Calculated properties

methylated a-SiO2 (SiOCH model) with 2.8 Si-CH3 and 1.4 OH per nm², reaction butanal → C4H8O(CH3)* (in which the surface's Si-C bond parts, with what it took from the surface in brackets), 1.45 nm² cell, gas at 10 Pa
functional: transition-state theory on optB88-vdW//r2SCAN+rVV10
remark: r2SCAN+rVV10 missed its lab check on sticking probabilities; one patch of a glass that a learned potential made; the slab may have a lower form; with estimated vibrations
log10 of the site-normalised net rate (s⁻¹) at 150 °C, parallel reactions not considered: -23.9
log10 of the site-normalised net rate (s⁻¹) at 250 °C, parallel reactions not considered: -19.5
log10 of the site-normalised net rate (s⁻¹) at 350 °C, parallel reactions not considered: -16.5
log10 of the site-normalised net rate (s⁻¹) at 450 °C, parallel reactions not considered: -14.3